When a Ru substitutional in cubic diamond (carbon) (charge -1, spin 1/2, about C3v symmetry, nucleus: C with 4 C at 1.49 to 1.55 Å, 2.7 Å from the atom with the most spin, mean of 3 alike) is calculated with DFT-HSE06, the smallest-magnitude principal value of the ¹³C hyperfine tensor is 12.7 MHz, the A(¹³C) principal value (second largest in magnitude) is 12.9 MHz, the largest-magnitude principal value of the ¹³C hyperfine tensor is 16.8 MHz and the core-polarization correction to the ¹³C Fermi-contact hyperfine coupling is -0.48 MHz. We ran DFT-HSE06 on B on C's site next to B on Si's site in 3C-SiC in F-43m (3C polytype, charge +1, spin 1/2, about Cs symmetry, nucleus: C with 4 Si at 1.88 to 1.91 Å, 2.96 Å from the atom with the most spin, mean of 2 alike) (remark: probably depends on the cell's size) and found that its smallest-magnitude principal value of the ¹³C hyperfine tensor is 1.34 MHz, its A(¹³C) principal value (second largest in magnitude) is 1.64 MHz, its largest-magnitude principal value of the ¹³C hyperfine tensor is 14.4 MHz and its core-polarization correction to the ¹³C Fermi-contact hyperfine coupling is -4.67 MHz.